Simulation summary

We ran DFT (r2SCAN) on CrCuSe3Sr (Cmcm) and found that its Bader partial charge averaged over Sr sites is 1.51 e, its Bader partial charge averaged over Cu sites is 0.35 e, its Bader partial charge averaged over Cr sites is 1.27 e and its Bader partial charge averaged over Se sites is -1.04 e. When B2CCa (P42/mbc) is calculated with DFT (r2SCAN), the Bader partial charge averaged over Ca sites is 1.40 e, the Bader partial charge averaged over B sites is 0.55 e and the Bader partial charge averaged over C sites is -2.49 e. We ran DFT (r2SCAN) on Lu3O7Ta (Pnma) and found that its Bader partial charge averaged over Lu sites is 2.23 e, its Bader partial charge averaged over Ta sites is 3.02 e and its Bader partial charge averaged over O sites is -1.39 e. When ClO2SbZn (P21/m) is calculated with r2SCAN+rVV10, the Bader partial charge averaged over Zn sites is 1.32 e, the Bader partial charge averaged over Sb sites is 1.95 e, the Bader partial charge averaged over O sites is -1.29 e and the Bader partial charge averaged over Cl sites is -0.68 e. When Cl5InTl4 (I4) is calculated with r2SCAN+rVV10, the Bader partial charge averaged over Tl sites is 0.72 e, the Bader partial charge averaged over In sites is 0.75 e and the Bader partial charge averaged over Cl sites is -0.73 e. We ran DFT (r2SCAN) on BaPr2S5Zn (I4/mcm) and found that its Bader partial charge averaged over Ba sites is 1.54 e, its Bader partial charge averaged over Pr sites is 1.96 e, its Bader partial charge averaged over Zn sites is 0.94 e and its Bader partial charge averaged over S sites is -1.28 e. When C8H12FeK2N12 (R-3) is calculated with r2SCAN+rVV10, the Bader partial charge averaged over K sites is 0.88 e, the Bader partial charge averaged over Fe sites is 1.03 e, the Bader partial charge averaged over C sites is 1.05 e, the Bader partial charge averaged over N sites is -1.42 e and the Bader partial charge averaged over H sites is 0.48 e. When Cs4Cr2S5 (P-1) is calculated with r2SCAN+rVV10, the Bader partial charge averaged over Cs sites is 0.79 e, the Bader partial charge averaged over Cr sites is 1.28 e and the Bader partial charge averaged over S sites is -1.15 e.